Calculated properties

[DFT (PBEsol)] ZnCl2 (space group Pna21), -2.4% uniaxial strain along [010], other dimensions held: calculated minimum vertical band gap = 3.990 eV
[mBJ] LuCuBiI (space group No. 156): calculated minimum vertical band gap = 0.287 eV
[GW (G₀W₀@PBE)] brucite MgH2O2, +2.25% shear strain between [0001] and [1-100]: calculated minimum vertical band gap = 7.425 eV
[DFT (PBE)] BaO (barium oxide) (space group No. 194): calculated minimum vertical band gap = 2.297 eV [experiment: BaO (NaCl type, Fm-3m): smallest direct gap 3.98 eV (single crystal, 2 K, direct gap at X point)]